Calculated properties

transition-state theory on optB88-vdW//r²SCAN+rVV10 predicts that (1-ethyl-1,4-cyclohexadiene)(ethylbenzene)ruthenium adsorbed on a full inhibitor layer of acetylacetone (enol) (bound by Hacac → C5H7O2* + ½ H2; 2.7 per nm²) on clean (111) facet of Cu (1.48 nm² cell) (remark: not checked against measurements; with estimated vibrations) has a log10 of the rate constant of molecular desorption in s⁻¹ (150 °C) of 9.0, a log10 of the rate constant of molecular desorption in s⁻¹ (250 °C) of 10.9 and a log10 of the rate constant of molecular desorption in s⁻¹ (350 °C) of 12.2.

transition-state theory on rev-vdW-DF2//r²SCAN+rVV10 gives H2 adsorbed on Cu₂O(100) with 5.6 bridging OH per nm² (a model of copper's native oxide), carrying the product of O-H* + MoF₆ → O-MoF₅* + HF (1.43 nm² cell) (remark: not checked against measurements; the precursor's own reaction is doubtful) a log10 of the rate constant of molecular desorption in s⁻¹ (250 °C) of 13.0, a log10 of the rate constant of molecular desorption in s⁻¹ (350 °C) of 12.9 and a log10 of the rate constant of molecular desorption in s⁻¹ (450 °C) of 12.8.

transition-state theory on optB88-vdW//r²SCAN+rVV10 predicts that H2 adsorbed on Si(100)-(2×1), with one H on each dimer atom, carrying the product of MoOCl4 → MoOCl3* + Cl* (opening one of the surface's Si-Si bonds) (1.18 nm² cell) (remark: not checked against measurements; the precursor's own reaction is doubtful) has a log10 of the rate constant of molecular desorption in s⁻¹ (150 °C) of 12.8, a log10 of the rate constant of molecular desorption in s⁻¹ (250 °C) of 12.8, a log10 of the rate constant of molecular desorption in s⁻¹ (350 °C) of 12.8 and a log10 of the rate constant of molecular desorption in s⁻¹ (450 °C) of 12.7.

transition-state theory on optB88-vdW//r²SCAN+rVV10 predicts that MoCl5 adsorbed on a full inhibitor layer of butanethiol (bound by BuSH + OH* → C4H9S* + H2O; 5.8 per nm²) on hydroxylated hexagonal La2O3(0001), with 10.0 OH per nm² (1.20 nm² cell) (remark: not checked against measurements; the slab has a lower form; the surface has many forms, and lower ones may exist; with estimated vibrations) has a log10 of the rate constant of molecular desorption in s⁻¹ (250 °C) of 11.6 and a log10 of the rate constant of molecular desorption in s⁻¹ (400 °C) of 12.7.

transition-state theory on r²SCAN+rVV10 predicts that Mo(CO)6 adsorbed on a full inhibitor layer of ethanethiol (bound by EtSH → C2H5S* + ½ H2; 5.0 per nm²) on bare (100) face of TiN (1.78 nm² cell) (remark: not checked against measurements; its electronic state is in doubt; with estimated vibrations) has a log10 of the rate constant of molecular desorption in s⁻¹ (150 °C) of 12.8.

transition-state theory on HSE06-D3(BJ)//r²SCAN+rVV10 gives H2 adsorbed on a full inhibitor layer of butanethiol (bound by BuSH + OH* → C4H9S* + H2O; 4.1 per nm²) on a-MoO₃ with 4.1 OH/nm² (Mo native oxide model) (1.46 nm² cell) (remark: r2SCAN+rVV10 missed its lab check on layers' densities and losses; one patch of a glass that a learned potential made) a log10 of the rate constant of molecular desorption in s⁻¹ (250 °C) of 13.0, a log10 of the rate constant of molecular desorption in s⁻¹ (350 °C) of 12.9 and a log10 of the rate constant of molecular desorption in s⁻¹ (450 °C) of 12.9.

transition-state theory on optB88-vdW//r²SCAN+rVV10 gives HfCl4 adsorbed on a full inhibitor layer of pyridine (bound by pyridine → C5H4N* + ½ H2; 5.2 per nm²) on bare TaN(100) (cubic, distorted) (1.54 nm² cell) (remark: not checked against measurements; its electronic state is in doubt; the ideal slab's distortion is peculiar to this cell; the reference layer relaxed to a lower form; with estimated vibrations) a log10 of the rate constant of molecular desorption in s⁻¹ (150 °C) of 11.9 and a log10 of the rate constant of molecular desorption in s⁻¹ (250 °C) of 12.8.

transition-state theory on HSE06-D3(BJ)//r²SCAN+rVV10 gives H2 adsorbed on amorphous HfO2 with 6.7 OH per nm², carrying the product of O-H* + WF6 → O-WF5* + HF (1.19 nm² cell) (remark: not checked against measurements; one patch of a glass that a learned potential made; the precursor's own reaction is doubtful) a log10 of the rate constant of molecular desorption in s⁻¹ (150 °C) of 12.9, a log10 of the rate constant of molecular desorption in s⁻¹ (250 °C) of 13.0, a log10 of the rate constant of molecular desorption in s⁻¹ (350 °C) of 13.1 and a log10 of the rate constant of molecular desorption in s⁻¹ (450 °C) of 13.1.

transition-state theory on HSE06-D3(BJ)//r²SCAN+rVV10 predicts that (tert-butylimido)tris(dimethylamido)tantalum adsorbed on a full inhibitor layer of (dimethylamino)trimethylsilane (bound by SiMe3(NMe2) + H* → SiC3H9* + C2H7N; 2.8 per nm²) on a-SiO₂ with a surface OH coverage of 4.1 per nm² (1.45 nm² cell) (remark: not checked against measurements; one patch of a glass that a learned potential made; the slab has a lower form; with estimated vibrations) has a log10 of the rate constant of molecular desorption in s⁻¹ (150 °C) of 12.0.

transition-state theory on optB88-vdW//r²SCAN+rVV10 predicts that MoCl5 adsorbed on a full inhibitor layer of butyltrihydroxysilane (bound by Si(nBu)(OH)3 + NH2* → SiC4H11O3* + NH3; 3.4 per nm²) on amorphous Si3N4 with 4.3 NH2 and 4.3 NH per nm² (1.16 nm² cell) (remark: not checked against measurements; its electronic state is in doubt; one patch of a glass that a learned potential made; the slab has a lower form; with estimated vibrations) has a log10 of the rate constant of molecular desorption in s⁻¹ (250 °C) of 10.0, a log10 of the rate constant of molecular desorption in s⁻¹ (400 °C) of 11.5 and a log10 of the rate constant of molecular desorption in s⁻¹ (550 °C) of 12.4.

transition-state theory on optB88-vdW//r²SCAN+rVV10 gives pentakis(dimethylamido)tantalum adsorbed on a full inhibitor layer of butanethiol (bound by BuSH → C4H9S* + ½ H2; 6.1 per nm²), less one molecule per cell, on clean (110) facet of W (1.48 nm² cell) (remark: not checked against measurements; the reference layer relaxed to a lower form; with estimated vibrations) a log10 of the rate constant of molecular desorption in s⁻¹ (150 °C) of 10.2 and a log10 of the rate constant of molecular desorption in s⁻¹ (250 °C) of 12.1.

transition-state theory on HSE06-D3(BJ)//r²SCAN+rVV10 gives GeCl4 adsorbed on Si₀.₅Ge₀.₅(100)-(2×1) with the dangling bond of each dimer atom saturated by one H (1.22 nm² cell) (remark: not checked against measurements; one random arrangement of the alloy) a log10 of the rate constant of molecular desorption in s⁻¹ (150 °C) of 10.9, a log10 of the rate constant of molecular desorption in s⁻¹ (250 °C) of 11.9, a log10 of the rate constant of molecular desorption in s⁻¹ (350 °C) of 12.5 and a log10 of the rate constant of molecular desorption in s⁻¹ (450 °C) of 12.9.

transition-state theory on r²SCAN+rVV10 gives tris(tert-butoxy)(hydroxy)silane adsorbed on a full inhibitor layer of butanethiol (bound by BuSH → C4H9S* + ½ H2; 5.7 per nm²) on clean (0001) facet of Ru (1.57 nm² cell) (remark: not checked against measurements; with estimated vibrations) a log10 of the rate constant of molecular desorption in s⁻¹ (150 °C) of 12.1.

transition-state theory on r²SCAN+rVV10 gives bis(ethylcyclopentadienyl)ruthenium adsorbed on a full inhibitor layer of (dimethylamino)trimethylsilane (bound by SiMe3(NMe2) + H* → SiC3H9* + C2H7N; 2.8 per nm²) on wz-CoO(0001) with 5.7 bridging OH nm⁻², as a model of the native oxide on cobalt (1.40 nm² cell) (remark: not checked against measurements; with estimated vibrations) a log10 of the rate constant of molecular desorption in s⁻¹ (150 °C) of 12.5.

transition-state theory on optB88-vdW//r²SCAN+rVV10 gives MoCl5 adsorbed on a full inhibitor layer of pinacolborane (bound by HBpin → BC6H12O2* + ½ H2; 2.6 per nm²) on clean (110) facet of Mo (1.54 nm² cell) (remark: not checked against measurements; each molecule is taken to wait as the bound ion; the adsorbed precursor is ionized, so this holds only at about one per cell; with estimated vibrations) a log10 of the rate constant of molecular desorption in s⁻¹ (250 °C) of -2.3, a log10 of the rate constant of molecular desorption in s⁻¹ (400 °C) of 2.0 and a log10 of the rate constant of molecular desorption in s⁻¹ (550 °C) of 4.7.

transition-state theory on rev-vdW-DF2//r²SCAN+rVV10 gives H2 adsorbed on N-MoO₂Br* on AlN(0001) (surface Al terminated by 75% NH₂ and 25% NH₃), formed by reaction of MoO₂Br₂ with N-H* and elimination of HBr (1.00 nm² cell) (remark: not checked against measurements; the polar slab has an unscreened field; the precursor's own reaction is doubtful) a log10 of the rate constant of molecular desorption in s⁻¹ (150 °C) of 12.7, a log10 of the rate constant of molecular desorption in s⁻¹ (250 °C) of 12.7, a log10 of the rate constant of molecular desorption in s⁻¹ (350 °C) of 12.7 and a log10 of the rate constant of molecular desorption in s⁻¹ (450 °C) of 12.7.